First-principles data

Task: estimate the GGA-PBE result for Sc2AlN3 (I4/mmm).
Answer: elastic constant C33 370.1 GPa and elastic constant C44 178.0 GPa

Task: estimate the rev-vdW-DF2 result for rhombohedral La2GeBr2 (R-3m, No. 166).
Answer: elastic constant C33 27.29 GPa, elastic constant C44 9.51 GPa and Poisson's ratio (Hill average) 0.263